Relaxed structures from a DFT study of a P vacancy near the interface of pseudomorphic In0.5Ga0.5P on GaAs(001)

They can include metastable forms and reference structures, such as a clean host or a free molecule. Learned potentials proposed many of the starting structures, and made any amorphous part.

A periodic cell (As48Ga76In20P47, charge -1), relaxed in r2SCAN:
191
Lattice="11.3359 0 0 0 11.3359 0 0 0 33.8213" pbc="T T T"
Ga 5.665 0.013 0.633
Ga 11.334 0.011 0.641
Ga 2.836 2.849 0.603
Ga 8.502 2.845 0.607
Ga -0.001 5.681 0.635
Ga 5.668 5.679 0.64
Ga 2.832 8.514 0.607
Ga 8.501 8.514 0.604
As 1.409 1.448 2.046
As 7.073 1.445 2.047
As 4.263 4.239 2.05
As 9.932 4.239 2.047
As 1.406 7.113 2.049
As 7.076 7.115 2.048
As 4.263 9.907 2.046
As 9.93 9.905 2.049
Ga 2.832 0.005 3.447
Ga 8.499 0.003 3.448
Ga 2.832 5.672 3.449
Ga 8.501 5.672 3.448
Ga -0.001 2.838 3.488
Ga 5.666 2.837 3.488
Ga 5.666 8.506 3.488
Ga 11.333 8.505 3.489
As 4.246 1.409 4.892
As 9.914 1.409 4.892
As 1.422 4.258 4.893
As 7.09 4.258 4.891
As 4.247 7.077 4.892
As 9.914 7.077 4.892
As 1.422 9.926 4.891
As 7.09 9.926 4.893
Ga 2.832 2.828 6.316
Ga 8.498 2.829 6.315
Ga 5.666 5.662 6.319
Ga 11.333 5.663 6.318
Ga 2.831 8.497 6.314
Ga 8.5 8.497 6.315
Ga 5.665 11.331 6.319
Ga 11.334 11.331 6.319
As 1.417 1.408 7.74
As 7.081 1.41 7.74
As 4.251 4.239 7.74
As 9.919 4.241 7.737
As 1.415 7.078 7.738
As 7.085 7.076 7.738
As 4.251 9.907 7.736
As 9.919 9.908 7.739
Ga 5.662 2.819 9.171
Ga 11.332 2.821 9.162
Ga 2.83 5.654 9.164
Ga 8.5 5.654 9.166
Ga 5.665 8.488 9.162
Ga 11.333 8.488 9.167
Ga 2.834 11.319 9.166
Ga 8.499 11.323 9.164
As 4.25 1.394 10.593
As 9.918 1.403 10.582
As 1.413 4.231 10.582
As 7.084 4.232 10.586
As 4.251 7.069 10.581
As 9.919 7.068 10.588
As 1.416 9.899 10.586
As 7.083 9.898 10.582
Ga 2.818 2.805 12.014
Ga 8.499 2.811 12.016
Ga 5.663 5.648 12.009
Ga 11.332 5.643 12.015
Ga 2.833 8.478 12.015
Ga 8.496 8.481 12.015
Ga 5.673 11.308 12.02
Ga 11.333 11.318 12.008
As 1.399 1.391 13.442
As 7.104 1.377 13.438
As 4.248 4.218 13.414
As 9.91 4.231 13.436
As 1.427 7.045 13.431
As 7.083 7.057 13.432
As 4.244 9.898 13.435
As 9.912 9.907 13.424
Ga 5.663 2.793 14.831
Ga -0.001 8.48 14.821
Ga 11.302 2.8 14.874
Ga 2.834 5.608 14.867
Ga 8.489 5.636 14.878
Ga 5.662 8.473 14.854
Ga 2.832 11.319 14.874
Ga 8.525 11.312 14.904
As 9.929 7.08 16.247
As 4.26 1.41 16.271
As 1.412 4.175 16.281
As 7.072 4.177 16.266
As 4.27 7.021 16.258
As 1.401 9.879 16.252
As 7.067 9.894 16.275
As 9.918 1.411 16.357
Ga 2.826 8.441 17.641
Ga 5.669 5.579 17.699
Ga 11.322 5.625 17.652
Ga 8.508 8.487 17.683
Ga 0.073 11.322 17.743
Ga 5.666 11.331 17.715
Ga 2.84 2.781 17.752
Ga 8.408 2.785 17.804
P 7.173 6.939 18.949
P 1.439 6.997 18.945
P 4.207 9.884 18.909
P 9.875 4.283 18.992
P 9.838 10.015 18.978
P 1.627 1.238 19.125
P 4.19 4.265 19.058
P 6.947 1.391 19.171
In 5.708 8.444 20.345
Ga 8.445 0.011 20.409
In 0.049 2.78 20.392
Ga 8.508 5.625 20.411
Ga 2.814 5.692 20.372
In 11.302 8.491 20.373
Ga 3.122 11.162 20.602
In 5.282 2.783 20.902
P 9.776 1.43 21.797
P 7.198 4.237 21.802
P 1.563 4.263 21.779
P 4.118 7.1 21.793
P 9.756 7.103 21.796
P 1.53 9.843 21.797
P 7.153 9.929 21.79
In 5.178 0.075 22.641
Ga 3.148 3.02 23.059
In 0.063 0.046 23.167
Ga 8.435 2.806 23.224
In 5.724 5.734 23.207
In 11.313 5.661 23.193
Ga 2.799 8.474 23.24
Ga 8.493 8.565 23.212
P 6.995 1.322 24.405
P 1.71 1.515 24.45
P 4.124 9.979 24.527
P 9.781 4.23 24.608
P 1.499 7.075 24.643
P 7.241 7.144 24.641
P 9.818 9.983 24.592
P 4.188 4.38 24.686
Ga 8.412 0.054 25.905
In 0.088 2.842 25.938
Ga 2.847 0.05 25.956
In 5.699 2.818 25.969
Ga 8.517 5.678 26.026
In 11.318 8.546 26.03
In 5.669 8.593 25.981
Ga 2.831 5.727 26.07
P 9.798 1.438 27.34
P 4.14 1.436 27.426
P 1.538 4.275 27.449
P 7.199 4.266 27.425
P 4.147 7.16 27.44
P 1.54 9.985 27.413
P 7.206 9.979 27.428
P 9.805 7.099 27.452
In 11.305 0.037 28.834
Ga 2.841 2.847 28.832
Ga 8.53 2.856 28.795
Ga 8.494 8.533 28.825
Ga 2.835 8.563 28.832
In 5.667 0.035 28.874
In 0.004 5.687 28.886
In 5.665 5.696 28.853
P 1.533 1.456 30.267
P 7.237 1.47 30.264
P 9.79 4.242 30.279
P 4.125 4.253 30.273
P 1.557 7.141 30.273
P 7.212 7.129 30.273
P 4.123 9.932 30.29
P 9.789 9.921 30.27
Ga 2.823 0.025 31.675
Ga 8.503 0.021 31.671
In 0.001 2.85 31.719
In 5.679 2.856 31.704
Ga 2.837 5.691 31.671
Ga 8.499 5.685 31.671
In -0.001 8.524 31.71
In 5.665 8.518 31.716
P 9.859 1.342 33.133
P 4.193 1.351 33.122
P 1.481 4.358 33.127
P 7.148 4.356 33.132
P 4.191 7.011 33.133
P 9.859 7.012 33.125
P 1.477 10.023 33.132
P 7.147 10.024 33.127

A periodic cell (As48Ga76In20P47, charge -3), relaxed in r2SCAN:
191
Lattice="11.3359 0 0 0 11.3359 0 0 0 33.8213" pbc="T T T"
Ga 5.654 0.022 0.637
Ga 11.323 0.018 0.641
Ga 2.82 2.855 0.612
Ga 8.49 2.853 0.604
Ga 5.656 5.687 0.642
Ga 11.325 5.687 0.637
Ga 2.821 8.52 0.605
Ga 8.49 8.521 0.608
As 1.401 1.448 2.056
As 7.071 1.449 2.053
As 4.258 4.241 2.056
As 9.927 4.24 2.051
As 1.402 7.115 2.053
As 7.071 7.116 2.055
As 4.257 9.909 2.051
As 9.925 9.908 2.055
Ga 2.831 0.005 3.447
Ga 8.499 0.006 3.447
Ga 2.832 5.674 3.449
Ga 8.5 5.673 3.447
Ga 5.666 2.84 3.489
Ga 11.332 2.84 3.488
Ga 5.665 8.509 3.486
Ga 11.333 8.507 3.488
As 4.253 1.405 4.891
As 9.921 1.405 4.891
As 1.428 4.254 4.891
As 7.097 4.255 4.891
As 4.253 7.074 4.891
As 9.921 7.073 4.891
As 1.428 9.922 4.891
As 7.096 9.922 4.891
Ga 2.842 2.825 6.313
Ga 8.511 2.825 6.311
Ga 0.008 5.659 6.316
Ga 5.676 5.66 6.315
Ga 2.842 8.492 6.311
Ga 8.509 8.493 6.312
Ga 0.008 11.327 6.315
Ga 5.676 11.327 6.315
As 1.433 1.399 7.732
As 7.103 1.399 7.729
As 4.269 4.231 7.732
As 9.937 4.231 7.731
As 1.433 7.068 7.731
As 7.101 7.068 7.732
As 4.269 9.897 7.729
As 9.936 9.899 7.731
Ga 0.018 2.812 9.16
Ga 5.689 2.809 9.156
Ga 2.852 5.645 9.161
Ga 8.521 5.645 9.16
Ga 0.018 8.478 9.158
Ga 5.685 8.479 9.161
Ga 2.854 11.31 9.158
Ga 8.52 11.314 9.161
As 4.285 1.38 10.566
As 9.946 1.388 10.573
As 1.444 4.216 10.573
As 7.113 4.215 10.57
As 4.277 7.055 10.573
As 9.948 7.054 10.571
As 1.443 9.883 10.57
As 7.11 9.886 10.572
Ga 2.869 2.789 11.997
Ga 8.531 2.799 12.013
Ga 0.028 5.632 12.006
Ga 5.696 5.628 12.002
Ga 2.861 8.465 12.012
Ga 8.53 8.465 12.005
Ga 0.03 11.299 12.002
Ga 5.698 11.296 12.011
As 1.468 1.36 13.404
As 7.128 1.365 13.419
As 4.284 4.202 13.404
As 9.954 4.213 13.419
As 1.458 7.028 13.418
As 7.126 7.029 13.407
As 4.282 9.878 13.419
As 9.949 9.883 13.408
Ga 0.054 2.78 14.826
Ga 5.704 2.784 14.838
Ga 5.701 8.435 14.834
Ga 0.036 8.46 14.829
Ga 2.873 5.599 14.868
Ga 8.534 5.619 14.875
Ga 2.873 11.288 14.88
Ga 8.551 11.291 14.879
As 10.008 1.379 16.25
As 4.316 7.001 16.248
As 9.97 7.055 16.249
As 7.109 9.846 16.235
As 4.297 1.391 16.26
As 1.46 4.161 16.265
As 7.121 4.173 16.259
As 1.453 9.837 16.255
Ga 8.564 2.767 17.694
Ga 0.043 5.605 17.669
Ga 5.702 5.565 17.725
Ga 2.894 8.412 17.678
Ga 8.535 8.456 17.698
Ga 0.084 11.292 17.708
Ga 5.707 11.275 17.676
Ga 2.887 2.772 17.762
P 7.208 1.286 18.936
P 4.226 9.899 18.93
P 9.918 4.276 18.988
P 1.522 6.925 18.977
P 7.176 6.956 18.979
P 9.9 9.954 18.967
P 1.581 1.242 19.056
P 4.286 4.199 19.081
In 0.074 2.774 20.432
Ga 2.889 5.593 20.449
Ga 8.54 5.636 20.427
In 0.007 8.425 20.386
In 5.753 8.52 20.432
Ga 8.482 11.252 20.43
In 5.711 2.574 20.594
Ga 3.026 11.237 20.552
P 9.765 1.427 21.794
P 7.234 4.245 21.783
P 4.122 7.117 21.803
P 9.791 7.077 21.818
P 1.491 9.852 21.78
P 1.649 4.139 21.876
P 7.079 10.062 21.892
In 4.617 0.845 22.507
Ga 8.434 8.584 23.147
In 11.331 0.008 23.186
In 0.037 5.627 23.194
In 5.659 5.656 23.191
Ga 2.824 8.559 23.239
Ga 8.424 2.806 23.255
Ga 2.976 2.729 23.406
P 6.988 1.327 24.426
P 4.144 10.169 24.408
P 9.758 4.279 24.626
P 1.515 7.117 24.635
P 7.168 7.144 24.601
P 9.751 9.959 24.613
P 1.42 1.455 24.712
P 4.116 4.352 24.733
Ga 8.377 0.095 25.912
In 5.604 8.683 25.871
Ga 2.795 0.007 25.977
In 5.701 2.826 25.972
Ga 8.461 5.721 26.005
In 11.292 8.548 26.012
In 11.246 2.882 26.09
Ga 2.827 5.769 26.078
P 4.104 1.445 27.427
P 4.138 7.226 27.433
P 7.164 9.979 27.418
P 9.7 1.435 27.462
P 1.509 4.31 27.471
P 7.173 4.296 27.452
P 9.771 7.114 27.457
P 1.5 9.96 27.459
Ga 2.819 2.864 28.821
In 5.636 5.741 28.833
Ga 2.809 8.565 28.849
Ga 8.457 8.551 28.809
In 5.633 0.042 28.854
In 11.288 0.048 28.853
Ga 8.454 2.877 28.85
In 11.307 5.709 28.891
P 1.523 1.47 30.285
P 7.176 1.469 30.305
P 4.104 4.279 30.272
P 9.762 4.26 30.306
P 1.532 7.146 30.301
P 7.194 7.144 30.288
P 4.1 9.947 30.308
P 9.756 9.93 30.285
Ga 2.809 0.04 31.683
Ga 8.476 0.029 31.676
In 5.636 2.877 31.712
In 11.318 2.861 31.716
Ga 2.817 5.696 31.674
Ga 8.478 5.703 31.678
In 5.647 8.533 31.714
In 11.309 8.538 31.712
P 9.845 1.349 33.141
P 4.173 1.361 33.145
P 1.467 4.36 33.141
P 7.13 4.363 33.142
P 4.179 7.018 33.141
P 9.845 7.022 33.142
P 1.461 10.031 33.142
P 7.131 10.028 33.144

A periodic cell (As48Ga76In20P47, charge +1), relaxed in HSE06:
191
Lattice="11.3359 0 0 0 11.3359 0 0 0 33.8213" pbc="T T T"
Ga 0.003 0.015 0.646
Ga 5.671 0.019 0.64
Ga 8.504 2.85 0.612
Ga 2.838 2.853 0.612
Ga 0.004 5.685 0.641
Ga 5.671 5.684 0.645
Ga 2.836 8.519 0.612
Ga 8.506 8.518 0.612
As 1.412 1.449 2.045
As 7.079 1.449 2.046
As 4.267 4.242 2.048
As 9.935 4.242 2.044
As 1.411 7.117 2.046
As 7.08 7.117 2.046
As 4.268 9.911 2.043
As 9.935 9.909 2.047
Ga 2.836 0.005 3.444
Ga 8.503 0.005 3.445
Ga 2.836 5.673 3.445
Ga 8.504 5.673 3.444
Ga 0.002 2.839 3.485
Ga 5.67 2.839 3.486
Ga 0.002 8.506 3.485
Ga 5.67 8.508 3.484
As 4.251 1.409 4.885
As 9.918 1.409 4.885
As 1.427 4.258 4.886
As 7.095 4.258 4.885
As 4.251 7.077 4.885
As 9.919 7.076 4.885
As 1.427 9.926 4.884
As 7.094 9.926 4.885
Ga 2.836 2.827 6.303
Ga 8.503 2.827 6.303
Ga 0.001 5.662 6.306
Ga 5.669 5.66 6.307
Ga 2.835 8.495 6.302
Ga 8.503 8.495 6.302
Ga 0.001 11.329 6.306
Ga 5.669 11.33 6.305
As 1.421 1.406 7.726
As 7.088 1.406 7.727
As 4.256 4.235 7.729
As 9.923 4.238 7.725
As 1.42 7.074 7.727
As 7.089 7.074 7.726
As 4.255 9.906 7.725
As 9.924 9.905 7.727
Ga 0.001 2.817 9.141
Ga 5.669 2.813 9.148
Ga 2.834 5.649 9.143
Ga 8.503 5.65 9.143
Ga 0 8.483 9.145
Ga 5.668 8.484 9.141
Ga 2.835 11.316 9.143
Ga 8.502 11.318 9.143
As 4.254 1.388 10.573
As 9.923 1.397 10.565
As 1.418 4.226 10.567
As 7.089 4.226 10.569
As 4.255 7.064 10.565
As 9.922 7.062 10.57
As 1.421 9.893 10.568
As 7.087 9.893 10.567
Ga 2.831 2.803 11.983
Ga 8.506 2.806 11.985
Ga 5.668 5.642 11.978
Ga 11.335 5.636 11.984
Ga 2.835 8.471 11.984
Ga 8.498 8.472 11.985
Ga -0.001 11.309 11.977
Ga 5.668 11.297 11.988
As 1.419 1.376 13.41
As 7.093 1.376 13.404
As 4.249 4.224 13.399
As 9.918 4.224 13.417
As 1.427 7.041 13.408
As 7.091 7.041 13.411
As 4.252 9.876 13.421
As 9.915 9.896 13.402
Ga -0.001 2.794 14.815
Ga 5.673 2.803 14.794
Ga 2.833 5.618 14.838
Ga 8.498 5.629 14.849
Ga 5.665 8.438 14.825
Ga 11.33 8.461 14.79
Ga 2.836 11.298 14.833
Ga 8.499 11.296 14.836
As 4.263 1.406 16.23
As 9.933 7.066 16.241
As 1.409 9.852 16.231
As 7.075 9.857 16.242
As 9.906 1.409 16.253
As 1.417 4.186 16.259
As 7.072 4.185 16.255
As 4.281 6.995 16.275
Ga 5.695 0 17.617
Ga 11.334 5.624 17.64
Ga 2.823 8.409 17.627
Ga 11.309 11.279 17.607
Ga 2.877 2.812 17.683
Ga 8.473 2.798 17.709
Ga 5.667 5.542 17.73
Ga 8.496 8.452 17.666
P 1.452 1.328 18.945
P 4.24 9.914 18.901
P 7.096 1.317 19.018
P 9.866 4.299 18.981
P 1.482 6.947 18.977
P 7.136 6.957 18.978
P 9.862 9.958 18.959
P 4.239 4.152 19.132
Ga 2.605 11.016 20.1
In 11.307 2.792 20.403
Ga 2.876 5.635 20.402
Ga 8.477 5.615 20.407
In 11.31 8.439 20.356
In 5.701 8.472 20.399
Ga 8.489 11.293 20.373
In 5.548 2.5 20.711
P 9.742 1.428 21.799
P 1.535 4.231 21.795
P 7.167 4.181 21.796
P 4.125 7.098 21.802
P 9.748 7.099 21.802
P 1.515 9.889 21.804
P 7.163 9.957 21.811
In 5.556 0.342 22.886
In 11.305 0.038 23.176
In 5.705 5.693 23.182
In 11.324 5.72 23.218
Ga 2.878 8.537 23.229
Ga 8.476 8.55 23.23
Ga 8.489 2.871 23.256
Ga 2.638 3.127 23.51
P 4.184 10.103 24.466
P 1.524 1.429 24.624
P 7.158 1.43 24.582
P 9.812 4.289 24.635
P 1.545 7.135 24.621
P 7.194 7.124 24.628
P 9.811 9.947 24.622
P 4.189 4.346 24.704
Ga 2.877 0.028 26.028
Ga 8.479 0.031 26.012
In 5.662 8.633 25.959
In 5.701 2.837 26.079
In 11.323 2.884 26.082
Ga 8.503 5.711 26.05
Ga 2.832 5.763 26.093
In 0.004 8.539 26.059
P 9.792 1.43 27.444
P 4.168 7.188 27.429
P 1.547 9.975 27.439
P 7.195 9.97 27.445
P 4.142 1.438 27.466
P 1.539 4.306 27.464
P 7.205 4.302 27.464
P 9.813 7.109 27.461
In 0.005 0.036 28.893
In 5.675 0.03 28.913
Ga 2.84 2.87 28.867
Ga 8.506 2.869 28.863
In 0 5.703 28.919
In 5.669 5.732 28.884
Ga 8.5 8.537 28.853
Ga 2.841 8.555 28.862
P 1.544 1.473 30.289
P 7.217 1.472 30.293
P 4.137 4.275 30.277
P 9.799 4.253 30.297
P 1.554 7.147 30.287
P 7.216 7.144 30.291
P 4.132 9.93 30.302
P 9.8 9.926 30.281
Ga 2.835 0.03 31.696
Ga 8.508 0.025 31.69
In 0.003 2.857 31.742
In 5.67 2.869 31.728
Ga 2.839 5.698 31.69
Ga 8.502 5.694 31.692
In 0.001 8.53 31.732
In 5.671 8.527 31.741
P 9.865 1.349 33.134
P 4.198 1.359 33.128
P 1.484 4.36 33.13
P 7.149 4.359 33.133
P 4.197 7.019 33.134
P 9.866 7.02 33.129
P 1.48 10.027 33.132
P 7.152 10.027 33.132

A periodic cell (As48Ga76In20P47, net moment 1 μB), relaxed in HSE06:
191
Lattice="11.3359 0 0 0 11.3359 0 0 0 33.8213" pbc="T T T"
Ga 0.002 0.014 0.64
Ga 5.671 0.019 0.635
Ga 8.504 2.849 0.607
Ga 2.837 2.852 0.607
Ga 0.003 5.684 0.636
Ga 5.67 5.683 0.64
Ga 2.835 8.518 0.607
Ga 8.505 8.518 0.606
As 1.412 1.448 2.043
As 7.079 1.448 2.044
As 4.266 4.241 2.045
As 9.935 4.241 2.042
As 1.411 7.115 2.044
As 7.08 7.116 2.043
As 4.267 9.91 2.041
As 9.934 9.908 2.045
Ga 2.836 0.004 3.443
Ga 8.503 0.003 3.444
Ga 2.835 5.672 3.445
Ga 8.504 5.671 3.444
Ga 0.001 2.838 3.484
Ga 5.669 2.837 3.485
Ga 0.001 8.505 3.484
Ga 5.669 8.506 3.483
As 4.25 1.407 4.885
As 9.918 1.407 4.885
As 1.426 4.256 4.885
As 7.094 4.256 4.885
As 4.25 7.075 4.885
As 9.918 7.075 4.885
As 1.426 9.924 4.884
As 7.094 9.924 4.885
Ga 2.834 2.825 6.307
Ga 8.501 2.825 6.306
Ga 0 5.659 6.309
Ga 5.668 5.658 6.31
Ga 2.834 8.493 6.305
Ga 8.502 8.493 6.306
Ga 0 11.327 6.309
Ga 5.668 11.327 6.309
As 1.419 1.403 7.728
As 7.087 1.403 7.729
As 4.255 4.233 7.731
As 9.922 4.235 7.727
As 1.419 7.072 7.729
As 7.088 7.071 7.728
As 4.255 9.902 7.727
As 9.923 9.903 7.729
Ga -0.001 2.814 9.149
Ga 5.667 8.481 9.149
Ga 2.834 11.313 9.149
Ga 5.666 2.809 9.156
Ga 2.833 5.647 9.152
Ga 8.502 5.647 9.151
Ga -0.001 8.48 9.153
Ga 8.501 11.315 9.152
As 4.252 1.383 10.577
As 9.922 1.394 10.57
As 1.417 4.222 10.572
As 7.088 4.222 10.571
As 4.254 7.061 10.57
As 9.922 7.059 10.574
As 1.42 9.891 10.573
As 7.085 9.889 10.571
Ga 2.828 2.797 11.994
Ga 8.502 2.803 11.998
Ga 5.667 5.635 11.989
Ga 11.334 5.634 11.996
Ga 2.835 8.469 11.998
Ga 8.498 8.469 11.996
Ga 0 11.306 11.989
Ga 5.665 11.292 12.001
As 1.417 1.373 13.419
As 7.089 1.373 13.411
As 4.248 4.216 13.404
As 9.916 4.22 13.423
As 1.427 7.037 13.415
As 7.09 7.036 13.415
As 4.25 9.872 13.432
As 9.915 9.893 13.408
Ga 5.663 2.79 14.813
Ga 11.329 2.789 14.833
Ga 5.663 8.428 14.842
Ga -0.001 8.464 14.805
Ga 2.835 5.612 14.851
Ga 8.496 5.625 14.862
Ga 2.835 11.296 14.856
Ga 8.5 11.297 14.851
As 9.935 7.064 16.245
As 1.408 9.851 16.243
As 7.075 9.854 16.243
As 4.259 1.4 16.252
As 9.908 1.399 16.268
As 1.419 4.18 16.263
As 7.068 4.179 16.259
As 4.274 6.991 16.285
Ga 0.002 5.621 17.648
Ga 0.004 11.294 17.646
Ga 5.673 11.295 17.645
Ga 2.842 2.786 17.717
Ga 8.467 2.79 17.718
Ga 5.662 5.535 17.739
Ga 2.837 8.432 17.656
Ga 8.499 8.455 17.675
P 4.196 9.931 18.923
P 1.486 1.281 18.985
P 7.084 1.307 19.019
P 9.864 4.297 18.982
P 1.482 6.949 18.975
P 7.138 6.954 18.977
P 9.866 9.959 18.962
P 4.231 4.145 19.137
In 11.327 2.77 20.37
Ga 2.877 5.642 20.404
Ga 8.489 5.627 20.411
In 0.009 8.471 20.367
In 5.684 8.489 20.361
Ga 2.917 11.299 20.4
Ga 8.489 11.296 20.376
In 5.543 2.498 20.723
P 9.755 1.427 21.796
P 1.528 4.231 21.787
P 7.181 4.193 21.785
P 4.125 7.112 21.799
P 9.757 7.116 21.788
P 1.539 9.903 21.771
P 7.148 9.958 21.801
In 5.521 0.362 22.834
In 11.326 0.005 23.146
Ga 8.487 2.863 23.241
In 5.705 5.698 23.16
In 11.319 5.724 23.203
Ga 2.845 8.559 23.209
Ga 8.471 8.556 23.215
Ga 2.637 3.126 23.494
P 4.18 10.111 24.453
P 1.519 1.428 24.613
P 7.154 1.416 24.569
P 9.808 4.289 24.627
P 1.545 7.131 24.617
P 7.191 7.126 24.62
P 9.807 9.953 24.615
P 4.191 4.348 24.694
In 5.659 8.644 25.936
Ga 2.877 0.033 26.01
Ga 8.479 0.038 26
Ga 8.501 5.712 26.035
In 0 8.539 26.039
In 5.706 2.832 26.055
In 11.325 2.884 26.063
Ga 2.834 5.763 26.079
P 9.796 1.434 27.441
P 4.17 7.192 27.42
P 1.546 9.975 27.429
P 7.196 9.97 27.439
P 4.143 1.442 27.458
P 1.541 4.305 27.458
P 7.203 4.301 27.455
P 9.812 7.111 27.455
Ga 8.498 8.537 28.84
Ga 2.84 8.557 28.847
In 0.007 0.036 28.88
In 5.674 0.031 28.897
Ga 2.841 2.87 28.855
Ga 8.507 2.87 28.851
In 0 5.704 28.903
In 5.668 5.734 28.867
P 1.546 1.472 30.285
P 7.217 1.472 30.287
P 4.138 4.277 30.271
P 9.799 4.255 30.292
P 1.554 7.147 30.28
P 7.215 7.143 30.286
P 4.131 9.932 30.295
P 9.8 9.927 30.275
Ga 2.835 0.03 31.688
Ga 8.508 0.025 31.681
In 0.003 2.857 31.731
In 5.67 2.87 31.718
Ga 2.838 5.698 31.68
Ga 8.502 5.694 31.684
In 0.001 8.53 31.721
In 5.67 8.527 31.73
P 9.865 1.349 33.13
P 4.199 1.36 33.124
P 1.484 4.359 33.125
P 7.149 4.358 33.129
P 4.197 7.019 33.13
P 9.866 7.021 33.125
P 1.48 10.025 33.128
P 7.151 10.026 33.127

A periodic cell (As48Ga76In20P47, charge -1), relaxed in HSE06:
191
Lattice="11.3359 0 0 0 11.3359 0 0 0 33.8213" pbc="T T T"
Ga 0 0.01 0.626
Ga 5.666 0.012 0.618
Ga 2.838 2.848 0.59
Ga 8.503 2.844 0.594
Ga 0 5.68 0.621
Ga 5.669 5.678 0.625
Ga 2.833 8.513 0.594
Ga 8.502 8.513 0.59
As 1.411 1.446 2.035
As 7.075 1.444 2.035
As 4.264 4.239 2.038
As 9.932 4.239 2.036
As 1.408 7.112 2.037
As 7.078 7.113 2.036
As 4.264 9.907 2.035
As 9.93 9.905 2.037
Ga 2.834 0.004 3.438
Ga 8.501 0.003 3.439
Ga 2.833 5.671 3.44
Ga 8.502 5.671 3.439
Ga 0.001 2.837 3.478
Ga 5.668 2.836 3.478
Ga -0.001 8.505 3.478
Ga 5.668 8.506 3.478
As 4.248 1.409 4.885
As 9.916 1.409 4.885
As 1.424 4.257 4.886
As 7.091 4.257 4.884
As 4.248 7.077 4.885
As 9.916 7.077 4.885
As 1.423 9.926 4.884
As 7.091 9.926 4.886
Ga 2.834 2.829 6.311
Ga 8.5 2.829 6.31
Ga -0.001 5.664 6.313
Ga 5.667 5.662 6.313
Ga 2.833 8.497 6.309
Ga 8.502 8.497 6.31
Ga 0 11.331 6.313
Ga 5.667 11.332 6.313
As 1.419 1.408 7.737
As 7.083 1.411 7.738
As 4.253 4.24 7.737
As 9.92 4.242 7.734
As 1.417 7.079 7.736
As 7.087 7.077 7.735
As 4.253 9.908 7.734
As 9.921 9.909 7.736
Ga 5.664 2.821 9.17
Ga 11.334 2.822 9.161
Ga 2.832 5.655 9.164
Ga 8.502 5.655 9.165
Ga 5.667 8.489 9.161
Ga 11.334 8.489 9.166
Ga 2.836 11.321 9.166
Ga 8.501 11.324 9.164
As 4.252 1.396 10.595
As 9.92 1.404 10.584
As 1.415 4.233 10.584
As 7.086 4.234 10.588
As 4.253 7.071 10.583
As 9.92 7.07 10.59
As 1.418 9.901 10.588
As 7.085 9.9 10.584
Ga 2.82 2.807 12.018
Ga 8.501 2.813 12.02
Ga 11.334 5.645 12.019
Ga 5.665 5.651 12.013
Ga 2.836 8.48 12.018
Ga 8.498 8.483 12.019
Ga -0.001 11.32 12.012
Ga 5.676 11.312 12.024
As 1.4 1.394 13.449
As 7.108 1.379 13.445
As 4.25 4.22 13.421
As 9.912 4.233 13.442
As 1.429 7.047 13.437
As 7.085 7.06 13.439
As 4.246 9.902 13.439
As 9.914 9.91 13.431
Ga 5.665 2.796 14.84
Ga 0.001 8.483 14.83
Ga 11.302 2.802 14.884
Ga 2.836 5.611 14.876
Ga 8.492 5.639 14.885
Ga 5.665 8.479 14.861
Ga 2.835 11.322 14.88
Ga 8.529 11.316 14.914
As 4.262 1.411 16.282
As 1.415 4.178 16.292
As 7.075 4.18 16.277
As 4.271 7.028 16.266
As 9.931 7.082 16.257
As 1.403 9.884 16.262
As 7.07 9.9 16.288
As 9.92 1.413 16.373
Ga 5.67 0 17.732
Ga 5.672 5.587 17.706
Ga 11.323 5.626 17.664
Ga 2.827 8.446 17.653
Ga 8.511 8.491 17.694
Ga 2.843 2.783 17.764
Ga 8.406 2.786 17.82
Ga 0.08 11.326 17.76
P 4.214 9.885 18.925
P 9.88 4.279 19.005
P 7.175 6.945 18.96
P 1.437 7.005 18.957
P 9.841 10.016 18.992
P 1.636 1.241 19.147
P 4.191 4.275 19.061
P 6.94 1.401 19.194
Ga 8.446 0.015 20.42
In 0.053 2.781 20.401
Ga 8.513 5.628 20.419
Ga 2.814 5.696 20.38
In 5.71 8.442 20.355
In 11.304 8.495 20.384
Ga 3.133 11.159 20.625
In 5.28 2.812 20.902
P 9.786 1.43 21.805
P 7.197 4.243 21.812
P 1.559 4.265 21.785
P 4.125 7.099 21.802
P 9.768 7.101 21.804
P 1.529 9.842 21.808
P 7.157 9.922 21.795
In 5.189 0.037 22.666
Ga 3.165 3.015 23.037
In 0.068 0.046 23.174
Ga 8.437 2.805 23.226
In 5.726 5.734 23.215
In 11.315 5.657 23.197
Ga 2.8 8.468 23.247
Ga 8.5 8.56 23.216
P 6.988 1.321 24.4
P 1.716 1.514 24.444
P 4.126 9.964 24.544
P 9.789 4.226 24.611
P 1.493 7.07 24.647
P 7.24 7.142 24.644
P 9.826 9.982 24.593
P 4.191 4.374 24.682
Ga 8.412 0.053 25.9
In 0.096 2.836 25.93
Ga 2.847 0.049 25.955
In 5.697 2.815 25.963
Ga 8.52 5.674 26.024
In 11.319 8.544 26.029
In 5.672 8.582 25.988
Ga 2.832 5.721 26.067
P 9.804 1.437 27.33
P 4.146 1.434 27.422
P 1.534 4.27 27.445
P 7.195 4.261 27.419
P 9.811 7.097 27.448
P 4.152 7.152 27.44
P 1.536 9.982 27.411
P 7.204 9.977 27.424
In 11.304 0.035 28.823
Ga 2.842 2.844 28.827
Ga 8.532 2.853 28.786
In 5.667 5.69 28.846
Ga 8.495 8.531 28.819
Ga 2.835 8.559 28.826
In 5.668 0.033 28.865
In 0.005 5.684 28.876
P 1.527 1.451 30.256
P 7.233 1.466 30.254
P 4.131 4.25 30.265
P 9.796 4.241 30.268
P 1.552 7.137 30.264
P 7.208 7.125 30.263
P 4.13 9.932 30.28
P 9.796 9.921 30.26
Ga 2.824 0.024 31.663
Ga 8.504 0.019 31.659
In 0.002 2.848 31.704
In 5.681 2.853 31.692
Ga 2.838 5.689 31.66
Ga 8.501 5.683 31.658
In 0 8.523 31.697
In 5.667 8.517 31.702
P 9.863 1.345 33.117
P 4.196 1.353 33.106
P 1.479 4.352 33.112
P 7.148 4.351 33.116
P 4.195 7.014 33.118
P 9.863 7.015 33.11
P 1.476 10.018 33.117
P 7.146 10.018 33.111
